Compound, Space group, System, Functional, Remark, ¹⁷⁷Hf isotropic hyperfine parameter a_iso [MHz], Dipolar ¹⁷⁷Hf hyperfine coupling constant T (A∥ = a_iso + 2T) [MHz]
HfZrO4, Pc, "W on Hf's site next to a vacancy of Zr, polar orthorhombic phase, Hf and Zr in alternate (001) planes, charge -1, spin 1/2, about C1 symmetry, nucleus: Hf with 7 O at 2.01 to 2.29 Å, 2.12 Å from the atom with the most spin", PBEsol on HSE06 geometries, this charge is never the stable one; the isotropic part lacks core polarization, -19.4, -0.61